DFT results

Calculations on Cr2MnNiO6 (space group R3) (temperature: 300) with Boltzmann equation in r2SCAN+U (remark: without scattering by spins) yield an average κ_lat (r2SCAN+U, 300 K) of 26.6 W/mK, a r2SCAN+U BTE phonon thermal conductivity κ_ph in the direction of poorest heat conduction at room temperature of 25.94 W/mK and a r2SCAN+U Boltzmann-transport phonon thermal conductivity anisotropy factor (highest/lowest direction) at room temperature of 1.07.
With r²SCAN, we obtain for Ti2MnO4 (space group Pnnm) a largest site-resolved magnetic moment of 3.90 μB, a magnetization of 0.45 T and a lowest energy among non-FM spin configurations, referenced to FM of 5 meV per magnetic atom.
With HSE, we obtain for Cs2Hf7O15 (space group C2/m) a calculated band gap of 6.06 eV.
With B3LYP, we obtain for LiAlC2N4 (space group I-42d) (remark: without LO-TO splitting) a highest phonon wavenumber at q = 0 (without LO–TO splitting) of 2314 cm-1.
Calculations on WCa3N3 (space group Cmcm) with r²SCAN yield a crystallographic density D_x of 4.97 g/cc, a decomposition energy (negative if stable) of 22 meV per atom, an E_coh per atom of 5.17 eV per atom and an electronic DOS g(E_F) of 0.34 per eV per atom.
Calculations on RbB2AsO6 (space group I-42d) with r²SCAN yield a lattice contribution to the thermal conductivity at room temperature, maximized over direction (Boltzmann equation, r2SCAN functional) of 1.91 W/mK.
Calculations on wurtzite silver bromide (space group P6_3mc) with r²SCAN yield a magnetic moment per atom of 0.00 μB/atom.
With r2SCAN+rVV10, we obtain for HgMg3Se4 (space group P-43m) a lattice contribution to the thermal conductivity at room temperature, maximized over direction (Boltzmann equation, r2SCAN functional) of 3.04 W/mK and a κ_L/κ_L,bulk for 50 nm grains at room temperature (r2SCAN+vdW) of 63 %.
With HSE, we obtain for Ti3CuS6 (space group R-3) a calculated band gap of 0.00 eV.
Calculations on NbBeSi (space group Immm) with r²SCAN yield an enthalpy of formation of -0.37 eV per atom.
With HSE, we obtain for Al2In4AgLi5Te12 (space group C2) a calculated band gap of 2.28 eV.
With r²SCAN, we obtain for GaIn2Mg3As3Se3 (space group Pm) a crystallographic density D_x of 4.36 g/cc, a decomposition energy (negative if stable) of 57 meV per atom and an E_coh per atom of 3.30 eV per atom.